Computed values

crystal & case & theory & mag. moment on the SH (atomic spheres, 13.64 fs) [Bohr magnetons] & mag. moment on the SH (atomic spheres, 26.84 fs) [Bohr magnetons] & mag. moment on the SH (atomic spheres, 46.64 fs) [Bohr magnetons] & mag. moment on the SH (atomic spheres, 71.46 fs) [Bohr magnetons] & mag. moment on the SH (atomic spheres, 106.66 fs) [Bohr magnetons] \\
\hline
monolayer MoS2 with 1.4 H per nm² added & recoil ejection of SH from the surface, kick along the outward normal to the group SH as a whole, which has 3 S-Mo bonds to the surface and whose S lies 1.06 Å below the highest atom, 1.40 nm² cell at 0 K, one trajectory after a recoil of 3.371 eV & r2SCAN molecular dynamics & 0.00 & 0.00 & 0.00 & 0.30 & 0.44 \\